Calculated properties

## the gas-phase dissociative electron attachment e⁻ + AsH(NH2) → As(NH2) + H⁻
ωB97M-V//ωB97X-D3(BJ) results
remark: not checked against measurements; a ground state's spin is unsure
thermochemical threshold at 0 K: 2.14 eV

## free pair of neutral titanium and yttrium atoms, lowest electronic state found, relative to the separate atoms
scalar-relativistic ωB97M-V results
remark: not checked against measurements
interaction potential at an internuclear distance of 0.25 Å: 9045.0 eV
interaction potential at an internuclear distance of 0.3 Å: 5974.3 eV
interaction potential at an internuclear distance of 0.35 Å: 4106.1 eV
interaction potential at an internuclear distance of 0.4 Å: 2819.6 eV
interaction potential at an internuclear distance of 0.45 Å: 2007.2 eV
interaction potential at an internuclear distance of 0.5 Å: 1478.0 eV